The reaction O-TaCl2(OH)2* + H2O → O-TaCl(OH)3* + HCl (co-reactant's ligand exchange; following O-H* + TaCl5 → O-TaCl4* + HCl and then O-TaCl4* + H2O → O-TaCl3(OH)* + HCl and then O-TaCl3(OH)* + H2O → O-TaCl2(OH)2* + HCl; the grafted Ta is bonded to one O and one OH of the surface) on OH-terminated α-cristobalite SiO$_{2}$(101) with 4.9 OH nm⁻² as single silanols (lateral cell size 1.63 nm²) was studied in r²SCAN+rVV10, where its vacuum-referenced highest occupied level of the unreacted slab equals -7.83 eV, its energy of the slab's lowest unoccupied state relative to the vacuum level before reaction equals -3.48 eV, its highest occupied level of the slab relative to the vacuum level after the reaction and removal of any gaseous product equals -7.63 eV and its slab ε$_{LUMO}$ referenced to the vacuum level (after the step, any evolved gas removed) equals -2.91 eV.